monoclinic AlInGa₄Te₃S₃ (Cm) by rev-vdW-DF2 -> In₂Ga₄Te₃S₃–Al₂Ga₄Te₃S₃ mixing energy (Cm endmembers as reference) -15.03 meV atom⁻¹